| compound | symmetry | system | method | remark | result |
|---|---|---|---|---|---|
| Sn5SiGe6 | P3m1 | -1% biaxial strain parallel to (11-20) | PBEsol | doubtful | elastic strain energy 2.254 meV atom⁻¹ |
| Co6Cu | R-3m | +1% biaxial strain parallel to (0001) | MEAM (force field) | - | elastic strain energy 2.377 meV atom⁻¹; mean biaxial stress (tension positive) 3.324 GPa |
| InGaS2 | P-6m2 | -1% biaxial strain in the (0001) plane | PET-OMAD-S+D3(BJ) (machine-learned potential) | - | elastic strain energy 1.660 meV atom⁻¹; mean biaxial stress (tension positive) -1.196 GPa |
| inverse perovskite Ba3PbO | Pm-3m | -1.6% biaxial strain parallel to (001) | MACE-MPA-0 (machine-learned potential) | - | elastic strain energy 3.930 meV atom⁻¹; mean biaxial stress (tension positive) -1.206 GPa |
| fcc nickel | - | -1.5% (111) biaxial strain, out-of-plane dimension fixed | MACE-MPA-0 (machine-learned potential) | - | elastic strain energy 8.500 meV atom⁻¹; mean biaxial stress (tension positive) -8.698 GPa |
| ScGaMgO4 | R3m | +4.5% (10-10) biaxial strain, out-of-plane dimension fixed | PBE | - | elastic strain energy 44.57 meV atom⁻¹; mean biaxial stress (tension positive) 12.73 GPa |
| CuAu-ordered GaAlN2 | - | +1% biaxial strain parallel to (001) | RPBE | - | elastic strain energy 1.791 meV atom⁻¹; mean biaxial stress (tension positive) 2.444 GPa |
| CuPt-ordered InAlP2 | R3m | +0.75% uniaxial strain along [11-20] | PBE | - | elastic strain energy 0.406 meV atom⁻¹; uniaxial stress (+ tensile, − compressive) 0.743 GPa |
| Ga4PAs2Sb | Pm | -3.6% biaxial strain parallel to (001) | PET-MAD-S 1.6 (machine-learned potential) | - | elastic strain energy 27.69 meV atom⁻¹; mean biaxial stress (tension positive) -5.430 GPa |
| CaCdCo4O8 | F-43m | +1% biaxial strain parallel to (001) | PBE | - | elastic strain energy 0.663 meV atom⁻¹; mean biaxial stress (tension positive) 1.196 GPa |
| ReTcB4 | C2/m | +1.5% (001) biaxial strain, out-of-plane dimension fixed | MACE-MPA-0 (machine-learned potential) | - | elastic strain energy 9.287 meV atom⁻¹; mean biaxial stress (tension positive) 10.65 GPa |
| HfZrN2 | C2/m | -3.6% [010] uniaxial strain | CHGNet 0.3.0 (machine-learned potential) | - | elastic strain energy 6.221 meV atom⁻¹; uniaxial stress (+ tensile, − compressive) -4.645 GPa |
| Y4Pd4AlBi | P4/m | +3% uniaxial strain along [100] | MACE-MPA-0 (machine-learned potential) | - | elastic strain energy 2.992 meV atom⁻¹; uniaxial stress (+ tensile, − compressive) 1.385 GPa |
| Cs2Sn2Cl3Br3 | P-4m2 | +2.4% [100] uniaxial strain | LDA | - | elastic strain energy 2.378 meV atom⁻¹; uniaxial stress (+ tensile, − compressive) 1.049 GPa |
| CdZn5O6 | Cm | +0.8% biaxial strain parallel to (100) | PET-MAD-S 1.6 (machine-learned potential) | - | elastic strain energy 0.831 meV atom⁻¹; mean biaxial stress (tension positive) 1.318 GPa |
| GeSiO4 | P2_1/c | +0.5% [100] uniaxial strain | PET-OMAD-S (machine-learned potential) | - | elastic strain energy 0.212 meV atom⁻¹; uniaxial stress (+ tensile, − compressive) 1.589 GPa |
| TiSSe | - | sheet, +3% biaxial strain in its plane | PBEsol | - | elastic strain energy 12.21 meV atom⁻¹; mean in-plane 2D stress (positive = tensile) 2.302 N/m |
| YSc4Al2N7 | I4mm | -1.6% biaxial strain in the (100) plane | PBE | - | elastic strain energy 7.963 meV atom⁻¹; mean biaxial stress (tension positive) -7.056 GPa |
| chalcopyrite-type zinc tin diphosphide | - | +1.5% [001] uniaxial strain | PBEsol | - | elastic strain energy 1.128 meV atom⁻¹; uniaxial stress (+ tensile, − compressive) 1.137 GPa |
| Hg-1223 (HgBa2Ca2Cu3O8) | - | +0.8% [100] uniaxial strain | PBEsol | - | elastic strain energy 0.380 meV atom⁻¹; uniaxial stress (+ tensile, − compressive) 1.214 GPa |
| Cs2PbSnI6 | P4/m | -3% (001) biaxial strain, out-of-plane dimension fixed | PBEsol | - | elastic strain energy 11.27 meV atom⁻¹; mean biaxial stress (tension positive) -1.391 GPa |
| Sb2S3 (diantimony trisulfide) | C2/m | -1.5% [100] uniaxial strain | PBE+D3(BJ) | - | elastic strain energy 0.530 meV atom⁻¹; uniaxial stress (+ tensile, − compressive) -0.486 GPa |
| cubic barium metatitanate | - | +1.5% (001) biaxial strain, out-of-plane dimension fixed | PET-MAD-S 1.6 (machine-learned potential) | - | elastic strain energy 6.910 meV atom⁻¹; mean biaxial stress (tension positive) 5.591 GPa |
| WSSe | P-6m2 | +2.4% biaxial strain parallel to (0001) | PBE+D3(BJ) | - | elastic strain energy 16.36 meV atom⁻¹; mean biaxial stress (tension positive) 5.768 GPa |